Formula & Case & Method & Remark & Rh 3d5/2 core-level binding energy relative to EF (calibrated against one experimental peak) [eV] & Binding energy offset of the rhodium 3d5/2 photoemission peak from the substrate's own peak [eV] & Rh 3d5/2 core-level shift excluding final-state screening, relative to the same line of the substrate [eV] & Final-state (screening) contribution to the Rh 3d5/2 binding energy shift from the substrate line [eV] \\
\hline
bare Rh(111) & surface Rh atom (bonded to H and 9 Rh; level with the adsorbate-free surface's top heavy atom; one of 2 alike) beside reacted BuSH (split into C4H9S (on Rh) and H (on Rh)), coverage 1.01 per nm² & r2SCAN ΔSCF on r2SCAN+rVV10 geometries & its lab check passed, but had no case like this; other products may be lower & 306.80 & -0.42 & -0.48 & 0.06 \\